Computed values

InGaAl2N4 [Cm]; WC; E_form -1.02 eV/atom